crystal  space group  case  theory  remark  result  lab value
Ge5 Si3 Sn2  Imm2, No. 44  +3% uniaxial strain along [010]  LDA  -  total energy per atom referenced to zero strain 7.940 meV atom⁻¹; axial stress under uniaxial loading (tensile positive) 3.619 GPa  -
WMoS3Se  P3m1  at 2 GPa  PBE+D3(BJ)  -  lowest q = 0 optical phonon frequency ν$_{opt}$ (minus sign if imaginary) 37.14 cm^-1; average high-frequency dielectric constant 13.16; zero-frequency electronic refractive index (directional average) 3.627  -
Au1 Sb1 Sn8  C222, No. 21  +1.5% biaxial strain in the (001) plane  PBE  -  mean atomic volume 29 Å3/atom  -
Sc2O3  R-3c  -  SevenNet-l3i5 (machine-learned potential)  -  E$_{form}$ -3.5 eV atom⁻¹  Sc2O3 (cubic, Ia-3): formation enthalpy = -1909 kJ/mol, or -3.957 eV/atom
La1 O6 Pb1 Ti2  R32, No. 155  -  SCAN  -  calculated band gap 0.0 eV  -
InAuS3  C2/c  +2.4% biaxial strain in the (100) plane  HSE06@PBE  -  calculated band gap 1.3 eV  -
B3 HfN  -  +2.4% biaxial strain in the (001) plane  PBEsol  -  density of states within about 0.2 eV of the Fermi energy 0.329 states/eV per atom; average band velocity magnitude at E$_{F}$ 7.346 10⁵ m/s; total energy per atom referenced to zero strain 15.12 meV atom⁻¹; avg. in-plane stress (+ = tension) 7.039 GPa  -
S2 Te1 Zn3  I-4m2, No. 119  -  SevenNet-0 (machine-learned potential)  -  lowest q = 0 optical phonon frequency ν$_{opt}$ (minus sign if imaginary) 60.05 cm^-1  -
Mo2S2SeTe  P3m1  -  PBE+D3(BJ)  -  E$_{form}$ -0.7 eV atom⁻¹  -
EuGe2-type CaSi$_{2}$  -  -0.75% biaxial strain in the (11-20) plane  MACE-MPA-0 (machine-learned potential)  -  total energy per atom referenced to zero strain 0.873 meV atom⁻¹; avg. in-plane stress (+ = tension) -0.890 GPa  -
Al1 As1 In1 P1  R3m, No. 160  -1% biaxial strain in the (10-10) plane  HSE06@PBE  -  calculated band gap 1.5 eV  -
Ga1 In1 S1 Te1  Fmmm, No. 69  at 3 GPa  r2SCAN  doubtful: the k-mesh, or the interpolation on it, may be too coarse  unit-cell parameter a 6.848 Å; lattice parameter b 10.57 Å; lattice parameter c 11.14 Å; ρ 5.666 g/cm^3; ⟨d$_{NN}$⟩ 2.749 Å; minimum first-shell distance around Ga 3.219 Å  -
TiO2(B)  C2/m  -2% uniaxial strain along [010]  PBEsol  -  calculated band gap 2.9 eV  TiO2 (TiO2 (B), C2/m): band gap = 3.0 eV (n-type)
Ge1 S1 Se1  C2/m, No. 12  -  PBE+D3(BJ)  -  Ge-site bond length averaged over the 6 nearest neighbours 2.493 Å  -
O6 Si2 Sn1  C2, No. 5  on the lattice of GeSi2O6  LDA  -  calculated band gap 3.3 eV  -
O4 Pd1 Se1  C2/c, No. 15  -  TPSS  doubtful: it includes the strain energy of another functional's geometry  E$_{form}$ -0.4 eV atom⁻¹  -